First-principles data

elementary step CH$_3$C(C)NH$_2$* + * → CH$_3$C(C)NH* + H* on Pt(111) / harmonic transition-state theory on rev-vdW-DF2 (remark: this method missed its lab check on barriers) / 200 °C forward rate constant, log10(k/s⁻¹) 3.6 / 300 °C forward rate constant, log10(k/s⁻¹) 5.3 / 400 °C forward rate constant, log10(k/s⁻¹) 6.5 / base-10 logarithm of the per-site reverse rate constant in s⁻¹ at 300 °C and unit coverages 9.3
substitutional Zr at the Si site 0.3 Å below the Ni/Si-terminated NiSi(111) surface, indices refer to a cell with b < a < c / rev-vdW-DF2 / Zr height above the topmost atoms of the clean surface -0.02 angstrom / Zr displacement from the ideal lattice site 0.75 angstrom / Zr–Ni NN distance 2.48 angstrom / Zr–Si NN distance 2.74 angstrom / Bader charge of the zirconium atom 1.41 e / maximal displacement magnitude among host atoms 0.25 angstrom
β-Si3N4(0001) with 6.0 OH and 6.0 NH per nm², band of the O-H stretch of hydrogen-bonded OH bonded to Si (3 modes per cell) at the reacting site before the step O-H* + HfCl4 → O-HfCl3* + HCl, 1.5 nm² cell / GGA-PBEsol (remark: not checked against measurements; rough, from few k-points) / IR intensity per cell summed over both in-plane directions 3500 km/mol
amorphous InGaZnO4 (cooled at 270 K/ps), Ga atom (with a share of the trapped electrons; neighbours O at 1.84, 1.93 and 1.98 Å; nearest metal Zn at 2.71 Å; 1.69 Å from the defect) at an O vacancy holding one H (charge -1; as H on metal; the missing O was bonded to 1 In, 1 Ga and 2 Zn; nearest metals Ga at 1.7 Å, Zn at 1.9 Å, In at 2.1 Å, Zn at 2.2 Å and Zn at 3.4 Å) / r²SCAN ΔSCF (remark: not checked against measurements; a learned potential made the glass; metals trap two of the electrons, and in HSE06 such forms are almost never as stable as charge +1; without the cell's charged background, about 0.2 eV higher per unit of positive charge) / ΔBE(Ga 2p) relative to the Ga mean in the defect-free film -0.53 eV